First-principles data

Crystal & Space group & Functional & Remark & Formation energy [eV per atom] \\
\hline
Cd1 Lu3 N1 & No. 221 & HSE & - & -0.95 \\
Mn3 Nb1 Ru3 Ta2 Ti3 & No. 35 & AM05 & doubtful: it includes the strain energy of another functional's geometry & -0.46 \\
Be2 Cd1 Hg2 O5 & No. 160 & r2SCAN+rVV10 & doubtful: it includes the strain energy of another functional's geometry & -1.27 \\
Sc3IrRuTl & I4/mmm & r2SCAN+SOC & - & -0.78 \\
Au2 Cs2 Hf1 S1 Se3 & No. 1 & GGA-PBEsol & - & -0.95 \\
Al5 Co1 W1 & No. 123 & GGA-PBEsol & - & -0.17 \\
Nb4 Rh1 & No. 166 & MACE-MPA-0 (machine-learned potential) & - & -0.20 \\
Al4 O10 Si1 Zr1 & No. 38 & GGA-PBEsol & - & -3.02 \\
CuHg2GaSe4 & I-4 & LDA & doubtful: it includes the strain energy of another functional's geometry & -0.33 \\
Cs2KCdF6 & C2/m & HSE & - & -2.31 \\
H3 In1 & No. 71 & SevenNet-l3i5 (machine-learned potential) & doubtful: it includes the strain energy of another functional's geometry & 0.43 \\
Sc2AlN3 & C2/m & r²SCAN & - & -1.85 \\
Mg1 Pb2 S1 Se2 & No. 44 & mBEEF & - & -0.77 \\
Al2 Cd2 Se6 Zn1 & No. 1 & r2SCAN+SOC & doubtful: it includes the strain energy of another functional's geometry & -0.87 \\
ordered La2Se1.5S1.5 & No. 26 & r²SCAN & - & -2.44 \\
Al5 Ir4 Pt1 & No. 123 & GGA-PBEsol & - & -0.92 \\
Hf2 Ir3 Ru1 Y2 & No. 107 & OFR2 & doubtful: it includes the strain energy of another functional's geometry & -0.85 \\
Ca1 F6 La1 Na1 & No. 143 & GGA-PBEsol & - & -3.78 \\
Ge2 La2 Te1 & No. 166 & r²SCAN & - & -1.24 \\
Ir2 Ni1 Ti3 Zn3 & No. 189 & HSE & doubtful: it includes the strain energy of another functional's geometry & -0.59 \\
Cu7 Pd1 & No. 225 & AM05 & - & -0.05 \\
ordered Mg0.5Hg0.5SnAs1.5P0.5 & No. 1 & PET-OMAD-S+D3(BJ) (machine-learned potential) & - & -0.09 \\
Hf2PtAl3 & Cmmm & r²SCAN & - & -0.67 \\
InGa4As4Sb & Imm2 & SCAN & doubtful: it includes the strain energy of another functional's geometry & -0.29 \\